Calculated properties

When the gas-phase DEA reaction TaCl2Br2 + e⁻ → TaCl2Br⁻ + Br is calculated with r²SCAN-D4//ωB97X-D3(BJ) (remark: not checked against measurements), the thermochemical threshold energy at 0 K is 2.44 eV.

We ran ωB97M-V//ωB97X-D3(BJ) on the gas-phase DEA reaction Ti(SiH3)Cl3 + e⁻ → Ti(SiH3)Cl2⁻ + Cl (remark: not checked against measurements; unsure, as CCSD(T) disagrees) and found that its thermochemical threshold energy at 0 K is 1.80 eV.

When electron-impact cracking of GaCl(NH2) gas to GaCl⁺ + NH2 + 2e⁻ is calculated with r²SCAN-D4//ωB97X-D3(BJ) (remark: not checked against measurements), the thermochemical threshold energy at 0 K is 11.24 eV.

We ran r²SCAN-D4//ωB97X-D3(BJ) on the gas-phase dissociative ionization e⁻ + SiH3(NHtBu) → SiH3⁺ + NHtBu + 2 e⁻ (remark: not checked against measurements) and found that its thermochemical threshold energy at 0 K is 12.11 eV.